First-principles data

Crystal & Symmetry & Case & Functional & Work function [eV] \\
\hline
Nb2NiSi2 & #127 & (310) face, NSP calculation & DFT (r2SCAN) & 4.38 \\
Hf4GaC2 & #63 & (130) face & DFT (r2SCAN) & 3.93 \\
KBi2 & Fd-3m & (311) surface & r²SCAN+rVV10 & 3.32 \\
ordered LiMg0.25Hg0.75 & #71 & (015) face & DFT (r2SCAN) & 3.36 \\
L12 Mn3Sb & - & (110) face & DFT (r2SCAN) & 3.74 \\
TiMoN2 & #59 & (012) face & DFT (r2SCAN) & 4.40 \\
LaAg4Si2 & #65 & (151) face & DFT (r2SCAN) & 3.98 \\
Sc2HfSe4 & #65 & (110) face & DFT (r2SCAN) & 2.21 \\
ScNiSi & #62 & (201) face, NSP calculation & DFT (r2SCAN) & 3.76 \\
CsCl-type ScIr & - & (100) face & DFT (r2SCAN) & 3.65 \\
SmAgAs2 & #62 & (401) face & DFT (r2SCAN) & 4.15 \\
LaCuSi & #194 & (10-13) face & DFT (r2SCAN) & 3.01 \\
dicobalt boride & #140 & (312) face & DFT (r2SCAN) & 4.76 \\
VIrBe4 & #216 & (100) face & DFT (r2SCAN) & 4.38 \\
Tb2RhIr & #225 & (331) face & DFT (r2SCAN) & 3.39 \\
MnAu5 & Pmmn & (111) surface & DFT (r2SCAN) & 4.52 \\